CPdZr<sub>3</sub> (space group Cmcm) / r2SCAN / Zr 4d partial density of states at the Fermi level per eV per Zr atom: 0.65 / Pd 4d partial density of states at the Fermi level per eV per Pd atom: 0.18 / C 2p partial density of states at the Fermi level per eV per C atom: 0.094
IrLaNiY (space group Amm2) / r2SCAN / La 5d partial density of states at the Fermi level per eV per La atom: 0.62 / La 4f partial density of states at the Fermi level per eV per La atom: 0.073 / Y 4d partial density of states at the Fermi level per eV per Y atom: 0.54 / Ni 3d partial density of states at the Fermi level per eV per Ni atom: 0.28 / Ir 5d partial density of states at the Fermi level per eV per Ir atom: 0.30
Bi<sub>3</sub>Sb<sub>2</sub>SeY<sub>6</sub> (space group C2/m) / r2SCAN+rVV10 / Y 4d partial density of states at the Fermi level per eV per Y atom: 0.31 / Bi 6s partial density of states at the Fermi level per eV per Bi atom: 0.001 / Bi 6p partial density of states at the Fermi level per eV per Bi atom: 0.070 / Sb 5s partial density of states at the Fermi level per eV per Sb atom: 0.002 / Sb 5p partial density of states at the Fermi level per eV per Sb atom: 0.061 / Se 4p partial density of states at the Fermi level per eV per Se atom: 0.035
B27 CuY / r2SCAN / Y 4d partial density of states at the Fermi level per eV per Y atom: 0.81 / Cu 3d partial density of states at the Fermi level per eV per Cu atom: 0.061
AgAsPd<sub>5</sub> (space group P4/mmm) / r2SCAN / Pd 4d partial density of states at the Fermi level per eV per Pd atom: 0.27 / Ag 4d partial density of states at the Fermi level per eV per Ag atom: 0.14 / As 4s partial density of states at the Fermi level per eV per As atom: 0.085 / As 4p partial density of states at the Fermi level per eV per As atom: 0.41
Pd<sub>5</sub>Te (space group C2/m) / r2SCAN / Pd 4d partial density of states at the Fermi level per eV per Pd atom: 0.43 / Te 5s partial density of states at the Fermi level per eV per Te atom: 0.12 / Te 5p partial density of states at the Fermi level per eV per Te atom: 0.47
CuIn<sub>2</sub>Zr (space group P4/mmm) / r2SCAN / Zr 4d partial density of states at the Fermi level per eV per Zr atom: 0.85 / Cu 3d partial density of states at the Fermi level per eV per Cu atom: 0.10 / In 5s partial density of states at the Fermi level per eV per In atom: 0.011 / In 5p partial density of states at the Fermi level per eV per In atom: 0.15
TiZn<sub>5</sub> (space group Cmmm) / r2SCAN / Ti 3d partial density of states at the Fermi level per eV per Ti atom: 1.50 / Zn 3d partial density of states at the Fermi level per eV per Zn atom: 0.011
AuGa<sub>5</sub>Y (space group P4/mmm) / r2SCAN / Y 4d partial density of states at the Fermi level per eV per Y atom: 0.37 / Au 5d partial density of states at the Fermi level per eV per Au atom: 0.092 / Ga 4s partial density of states at the Fermi level per eV per Ga atom: 0.097 / Ga 4p partial density of states at the Fermi level per eV per Ga atom: 0.24
Ge<sub>3</sub>Hf<sub>3</sub>Ni<sub>2</sub> (space group Cmcm) / r2SCAN / Hf 5d partial density of states at the Fermi level per eV per Hf atom: 0.66 / Ni 3d partial density of states at the Fermi level per eV per Ni atom: 0.44 / Ge 4s partial density of states at the Fermi level per eV per Ge atom: 0.010 / Ge 4p partial density of states at the Fermi level per eV per Ge atom: 0.15
AlNi<sub>5</sub>Sc<sub>4</sub> (space group P4/mmm) / r2SCAN / Sc 3d partial density of states at the Fermi level per eV per Sc atom: 0.50 / Ni 3d partial density of states at the Fermi level per eV per Ni atom: 0.43 / Al 3p partial density of states at the Fermi level per eV per Al atom: 0.33
Al<sub>2</sub>Pt<sub>2</sub>Sr<sub>3</sub> (space group Pbcm) / r2SCAN / Sr 4d partial density of states at the Fermi level per eV per Sr atom: 0.39 / Pt 5d partial density of states at the Fermi level per eV per Pt atom: 0.17 / Al 3p partial density of states at the Fermi level per eV per Al atom: 0.77
SrMg3In2 (space group C2/m) / r2SCAN / Sr 4d partial density of states at the Fermi level per eV per Sr atom: 0.40 / In 5s partial density of states at the Fermi level per eV per In atom: 0.029 / In 5p partial density of states at the Fermi level per eV per In atom: 0.69
MgSn<sub>2</sub>Y<sub>2</sub> (space group P4/mbm) / r2SCAN / Y 4d partial density of states at the Fermi level per eV per Y atom: 0.52 / Sn 5s partial density of states at the Fermi level per eV per Sn atom: 0.004 / Sn 5p partial density of states at the Fermi level per eV per Sn atom: 0.15
Ti3Mn2Co (space group P4/mmm) / r2SCAN / Ti 3d partial density of states at the Fermi level per eV per Ti atom: 0.37 / Mn 3d partial density of states at the Fermi level per eV per Mn atom: 0.82 / Co 3d partial density of states at the Fermi level per eV per Co atom: 0.18
Ir<sub>4</sub>Sc<sub>5</sub>Zn (space group P4/mmm) / r2SCAN / Sc 3d partial density of states at the Fermi level per eV per Sc atom: 0.19 / Ir 5d partial density of states at the Fermi level per eV per Ir atom: 0.094 / Zn 3d partial density of states at the Fermi level per eV per Zn atom: 0.010
Nb12MnAl3 (space group Pmmm) / r2SCAN / Nb 4d partial density of states at the Fermi level per eV per Nb atom: 1.08 / Mn 3d partial density of states at the Fermi level per eV per Mn atom: 0.49 / Al 3p partial density of states at the Fermi level per eV per Al atom: 0.26
Al<sub>4</sub>PdSi<sub>3</sub>Sr<sub>2</sub> (space group P-4m2) / r2SCAN / Sr 4d partial density of states at the Fermi level per eV per Sr atom: 0.27 / Pd 4d partial density of states at the Fermi level per eV per Pd atom: 0.11 / Al 3p partial density of states at the Fermi level per eV per Al atom: 0.17 / Si 3p partial density of states at the Fermi level per eV per Si atom: 0.086
Y3NiIn2Ga3 (space group P-62m) / r2SCAN / Y 4d partial density of states at the Fermi level per eV per Y atom: 0.45 / Ni 3d partial density of states at the Fermi level per eV per Ni atom: 0.55 / In 5s partial density of states at the Fermi level per eV per In atom: 0.046 / In 5p partial density of states at the Fermi level per eV per In atom: 0.22 / Ga 4s partial density of states at the Fermi level per eV per Ga atom: 0.096 / Ga 4p partial density of states at the Fermi level per eV per Ga atom: 0.18
AlCa<sub>2</sub>Ge<sub>3</sub>Pt<sub>4</sub> (space group P-4m2) / r2SCAN / Ca 3d partial density of states at the Fermi level per eV per Ca atom: 0.41 / Pt 5d partial density of states at the Fermi level per eV per Pt atom: 0.48 / Al 3p partial density of states at the Fermi level per eV per Al atom: 0.41 / Ge 4s partial density of states at the Fermi level per eV per Ge atom: 0.040 / Ge 4p partial density of states at the Fermi level per eV per Ge atom: 0.52
Ti4Pt2Zn5 (space group P2/m) / r2SCAN / Ti 3d partial density of states at the Fermi level per eV per Ti atom: 0.94 / Pt 5d partial density of states at the Fermi level per eV per Pt atom: 0.15 / Zn 3d partial density of states at the Fermi level per eV per Zn atom: 0.011
Ca<sub>5</sub>Sn (space group Cmmm) / r2SCAN / Ca 3d partial density of states at the Fermi level per eV per Ca atom: 0.48 / Sn 5s partial density of states at the Fermi level per eV per Sn atom: 0.010 / Sn 5p partial density of states at the Fermi level per eV per Sn atom: 0.19
AsSc<sub>8</sub>Se<sub>3</sub>Te<sub>4</sub> (space group R-3m) / r2SCAN / Sc 3d partial density of states at the Fermi level per eV per Sc atom: 0.85 / As 4s partial density of states at the Fermi level per eV per As atom: 0.005 / As 4p partial density of states at the Fermi level per eV per As atom: 0.037 / Te 5s partial density of states at the Fermi level per eV per Te atom: 0.004 / Te 5p partial density of states at the Fermi level per eV per Te atom: 0.071 / Se 4p partial density of states at the Fermi level per eV per Se atom: 0.032
Ag<sub>3</sub>SiY<sub>2</sub> (space group Fmmm) / r2SCAN / Y 4d partial density of states at the Fermi level per eV per Y atom: 0.95 / Ag 4d partial density of states at the Fermi level per eV per Ag atom: 0.049 / Si 3p partial density of states at the Fermi level per eV per Si atom: 0.45